Gd:ZrO₂ in the antipolar Pbca phase, 6.25 cation% Gd, with compensating V_O on 1.56% of O sites (Zr₃₀Gd₂O₆₃ SQS supercell, one configuration, matched to the polar phase's (001) plane at -1% biaxial strain, own lowest-energy orientation) was studied in PBEsol (remark: not checked against measurements; 4f levels left out), where its calculated band gap (counting any defect levels) equals 3.41 eV.
a two-layer H-MoTe₂ slab with parallel orientation and AbA-BcB stacking order (under a normal load of 2 GPa, stacking sequence read from the bottom, uppercase = anion) was studied in optB86b-vdW (remark: not checked against measurements), where its calculated band gap equals 0.80 eV.
polar orthorhombic (Pca21) Hf₀.₅Zr₀.₅O₂ with Y on 6.25% of the cation sites and Ta on 6.25% of the cation sites (unstressed, one Hf₁₄Zr₁₄Y₂Ta₂O₆₄ SQS, uniform polarization inversion, polar → tetragonal → reversed polar) was studied in HSE06 on r²SCAN+rVV10 geometries, where its calculated band gap (at the transition state) equals 5.47 eV.
Within LDA, wurtzite AlN with Ga on 8.33% of the cation sites and Y on 8.33% of the cation sites (stress-free, one quasi-random Al40Ga4Y4N48 cell) (remark: the same calculation in HSE06 missed its lab check) is found to have a calculated band gap (counting any defect levels) of 3.46 eV.
Within HSE06 on r²SCAN+rVV10 geometries, rock salt Zn0.67Mg0.33O with Ga on 12.5% of the cation sites and compensating vacancies on 6.25% of the cation sites (stress-free, one quasi-random Zn23Mg16Ga6O48 cell) (remark: this method missed its lab check) is found to have a calculated band gap (counting any defect levels) of 3.50 eV.
P21/c HfO₂ with 3.12% of the cations replaced by Ca, charge-balanced by O vacancies at 1.56% site concentration (Hf₃₁CaO₆₃ SQS supercell, one configuration, matched to the polar phase's (001) plane at -2% biaxial strain, own lowest-energy orientation) was studied in r2SCAN (remark: not checked against measurements), where its calculated band gap (counting any defect levels) equals 4.37 eV.
cation–anion co-doped tetragonal ZrO₂ (P42/nmc) with Ta on 12.5% of cation sites and N on 6.25% of anion sites (σ = 0, single SQS configuration, Zr₂₈Ta₄O₆₀N₄) was studied in LDA (remark: not checked against measurements), where its calculated band gap (counting any defect levels) equals 3.36 eV.
magnesium- and titanium-codoped wurtzite GaN, with 8.33% and 8.33% of cation sites occupied, respectively ((0001) film, biaxial strain ε = +2%, one quasi-random cation arrangement in a Ga₄₀Mg₄Ti₄N₄₈ cell) was studied in HSE06 on r²SCAN+rVV10 geometries (remark: this method missed its lab check), where its calculated band gap (counting any defect levels) equals 3.01 eV.
Sc-doped polar orthorhombic HfO₂ (Pca2₁) with Sc on 6.25% of cation sites and charge-compensating vacancies on 1.56% of O sites ((111) film, biaxial strain ε = -3%, one quasi-random cation arrangement in a Hf₃₀Sc₂O₆₃ cell) was studied in r²SCAN+rVV10 (remark: not checked against measurements), where its calculated band gap (counting any defect levels) equals 3.82 eV.
the RP-type layered perovskite Sr₄Ti₃O₁₀ ((001) film at 0% biaxial strain, space group Cmce) was studied in DD-PBE0 on r²SCAN+rVV10 geometries (remark: not checked against measurements; its symmetry isn't settled), where its calculated band gap equals 3.45 eV.
a rutile TiO₂ supercell (8 formula units) containing 1 oxygen vacancy and 2 Al substituting for Ti ((100) epilayer, -2% biaxial strain, most stable atomic arrangement identified, sp. gr. P1) was studied in HSE06 on r²SCAN+rVV10 geometries (remark: not checked against measurements), where its calculated band gap equals 3.83 eV.
Within r²SCAN+rVV10, a rutile TiO₂ supercell (8 formula units) containing 1 oxygen vacancy and 2 La substituting for Ti ((001) epilayer, 0% biaxial strain, most stable atomic arrangement identified, sp. gr. P1) (remark: not checked against measurements; the rutile cell is partly reconstructed) is found to have a calculated band gap of 3.07 eV.
a WSe₂/MoSe₂/WSe₂ van der Waals heterostructure with the bottom-to-top stacking sequence AbA/BcB/CbC (registry given bottom first, anions in caps, strained to a shared lattice constant a) was studied in LDA (remark: not checked against measurements), where its calculated band gap equals 1.01 eV.
calcium- and germanium-codoped wurtzite AlN, with 25% and 25% of cation sites occupied, respectively (σ = 0, single SQS configuration, Al₂₄Ca₁₂Ge₁₂N₄₈) was studied in PBEsol (remark: the same calculation in HSE06 missed its lab check), where its calculated band gap (counting any defect levels) equals 1.19 eV.
Within HSE06 on r²SCAN+rVV10 geometries, Hf₀.₅Zr₀.₅O₂:Ti (Pca2₁, Ti on 6.25% of cation sites) ((111) thin film, -1% epitaxial strain, one Hf₁₅Zr₁₅Ti₂O₆₄ SQS supercell, lowest unconstrained path found for ferroelectric switching of 32 f.u.) is found to have a calculated band gap (at the transition state) of 4.74 eV.
CdBr₂ on InSe (antiparallel heterobilayer, AbbA CbA stacking) (registry given bottom first, anions in caps, strained to a shared lattice constant a) was studied in optB86b-vdW (remark: not checked against measurements), where its calculated band gap equals 1.49 eV.
wurtzite Al0.75Sc0.25N with Zn on 6.25% of the cation sites and compensating vacancies on 2.08% of the N sites (stress-free, one quasi-random Al33Sc12Zn3N47 cell) was studied in r²SCAN+rVV10 (remark: the same calculation in HSE06 missed its lab check), where its calculated band gap (counting any defect levels) equals 2.02 eV.
Within HSE06, wurtzite-type Ga₀.₇₅Sc₀.₂₅N with lanthanum substituted on 12.5% of the cation sites (σ = 0, single SQS configuration, Ga₃₀Sc₁₂La₆N₄₈) (remark: this method missed its lab check) is found to have a calculated band gap (counting any defect levels) of 2.91 eV.
Within HSE06 on r²SCAN+rVV10 geometries, non-polar orthorhombic (Pbcn) Hf0.5Zr0.5O2 with Ge on 3.12% of the cation sites (stress-free, one quasi-random Zr16Hf15GeO64 cell) (remark: not checked against measurements) is found to have a calculated band gap (counting any defect levels) of 5.80 eV.
h-BN-like bulk Al₀.₆₇Sc₀.₃₃N (layers kept flat) with 8.33% cation-site Mg and 8.33% anion-site O substitution (σ = 0, single SQS configuration, Al₂₈Sc₁₆Mg₄N₄₄O₄) was studied in PBEsol (remark: the same calculation in HSE06 missed its lab check), where its calculated band gap (counting any defect levels) equals 1.68 eV.
Within rev-vdW-DF2, rhombohedral WCl₃ in R3̄ (remark: has imaginary modes; open d shells are described poorly without a U; on a k-mesh that can miss the band edges) is found to have a calculated band gap of 0.00 eV.
Within HSE06 on r²SCAN+rVV10 geometries, Gd-doped polar orthorhombic Hf₀.₅Zr₀.₅O₂ (Pca2₁) with Gd on 6.25% of cation sites and charge-compensating vacancies on 1.56% of O sites ((111) film, biaxial strain ε = +3%, one quasi-random cation arrangement in a Hf₁₅Zr₁₅Gd₂O₆₃ cell) (remark: not checked against measurements; 4f levels left out) is found to have a calculated band gap (counting any defect levels) of 4.95 eV.
P21/c HfO₂ with 6.25% of the cations replaced by La, charge-balanced by O vacancies at 1.56% site concentration (Hf₃₀La₂O₆₃ SQS supercell, one configuration, matched to the polar phase's (001) plane at -1% biaxial strain, own lowest-energy orientation) was studied in LDA (remark: not checked against measurements), where its calculated band gap (counting any defect levels) equals 3.58 eV.
wurtzite-type AlN with lutetium substituted on 16.7% of the cation sites ((0001) film, biaxial strain ε = -3%, one quasi-random cation arrangement in an Al₄₀Lu₈N₄₈ cell) was studied in PBEsol (remark: the same calculation in HSE06 missed its lab check), where its calculated band gap (counting any defect levels) equals 3.64 eV.